Task: estimate the transition-state theory on r2SCAN+rVV10 result for a single Cl adatom on bare rutile TiO2(110) (remark: this method missed its lab check on barriers; the search for paths was incomplete; may depend on the cell and k-mesh; depends on the slab's thickness).
Answer: hopping rate per path in the second easiest direction at 25 °C 0.0012 s⁻¹, hopping rate per path in the second easiest direction at 100 °C 1.5 s⁻¹, hopping rate per path in the second easiest direction at 250 °C 4800 s⁻¹ and hopping rate per path in the second easiest direction at 400 °C 420000 s⁻¹

Q: What does transition-state theory on rev-vdW-DF2 give for a single H adatom on clean RuAl(110) (remark: the same calculation in r2SCAN+rVV10 missed its lab check on barriers)?
A: The hopping rate per path in the second easiest direction at 25 °C is 110 s⁻¹, the hopping rate per path in the second easiest direction at 100 °C is 18000 s⁻¹, the hopping rate per path in the second easiest direction at 250 °C is 6.5e+06 s⁻¹ and the hopping rate per path in the second easiest direction at 400 °C is 1.7e+08 s⁻¹.

Task: estimate the transition-state theory on rev-vdW-DF2 with r2SCAN+rVV10's prefactor result for a single C adatom on clean NiSi(010) (Pnma setting with b as the shortest axis) (remark: the same calculation in r2SCAN+rVV10 missed its lab check on barriers; the thin slab distorts; the surface is metastable, as it has a lower form; the prefactor is assumed, and may be tenfold off).
Answer: hopping rate per path in the second easiest direction at 25 °C 3.8e-16 s⁻¹, hopping rate per path in the second easiest direction at 100 °C 2.2e-10 s⁻¹, hopping rate per path in the second easiest direction at 250 °C 0.00081 s⁻¹ and hopping rate per path in the second easiest direction at 400 °C 3.6 s⁻¹

Q: What does transition-state theory on r2SCAN+rVV10 with rev-vdW-DF2's prefactor give for one Ga atom on the otherwise adsorbate-free, distorted (100) surface of cubic TaN (remark: this method missed its lab check on barriers; the slab's magnetism may be an artefact; a soft, vacancy-free slab, unlike the real crystal)?
A: The hopping rate per path in the second easiest direction at 25 °C is 540 s⁻¹, the hopping rate per path in the second easiest direction at 100 °C is 44000 s⁻¹, the hopping rate per path in the second easiest direction at 250 °C is 6.6e+06 s⁻¹ and the hopping rate per path in the second easiest direction at 400 °C is 1.1e+08 s⁻¹.

Q: What does transition-state theory on r2SCAN+rVV10 give for a single Mg adatom on clean NiAl(110) (remark: this method missed its lab check on barriers)?
A: The hopping rate per path in the second easiest direction at 25 °C is 670 s⁻¹, the hopping rate per path in the second easiest direction at 100 °C is 60000 s⁻¹, the hopping rate per path in the second easiest direction at 250 °C is 1e+07 s⁻¹ and the hopping rate per path in the second easiest direction at 400 °C is 1.8e+08 s⁻¹.

Task: estimate the transition-state theory on r2SCAN+rVV10 result for a single Na adatom on clean GaN(10-10) (remark: this method missed its lab check on barriers; the prefactor is assumed, and may be tenfold off).
Answer: hopping rate per path in the second easiest direction at 25 °C 0.0035 s⁻¹, hopping rate per path in the second easiest direction at 100 °C 5.1 s⁻¹, hopping rate per path in the second easiest direction at 250 °C 22000 s⁻¹ and hopping rate per path in the second easiest direction at 400 °C 2.5e+06 s⁻¹

Q: What does transition-state theory on RPBE give for one Rh atom adsorbed on two epitaxial Rh monolayers constrained to the in-plane lattice of their Cu(111) substrate (remark: not checked against measurements; the adatom is partly embedded, or the surface buckles under it; probably depends on the cell's size; the added element's arrangement is assumed; the prefactor is assumed, and may be tenfold off; only a scale, as the barrier is under 3 kT)?
A: The hopping rate per path in the second easiest direction at 250 °C is 8.1e+11 s⁻¹ and the hopping rate per path in the second easiest direction at 400 °C is 1.9e+12 s⁻¹.

Task: estimate the transition-state theory on PBEsol with r2SCAN+rVV10's prefactor result for one adsorbed Pb atom on an W(100) substrate (remark: the same calculation in r2SCAN+rVV10 missed its lab check on barriers).
Answer: hopping rate per path in the second easiest direction at 25 °C 2.4e-08 s⁻¹, hopping rate per path in the second easiest direction at 100 °C 0.00026 s⁻¹, hopping rate per path in the second easiest direction at 250 °C 10 s⁻¹ and hopping rate per path in the second easiest direction at 400 °C 3700 s⁻¹

Q: What does transition-state theory on r2SCAN+rVV10 give for a single O adatom on bare GaAs(110) (remark: this method missed its lab check on barriers; the saddle lies beneath the surface)?
A: The hopping rate per path in the second easiest direction at 25 °C is 8.9e-22 s⁻¹, the hopping rate per path in the second easiest direction at 100 °C is 5.9e-15 s⁻¹, the hopping rate per path in the second easiest direction at 250 °C is 3.6e-07 s⁻¹ and the hopping rate per path in the second easiest direction at 400 °C is 0.0074 s⁻¹.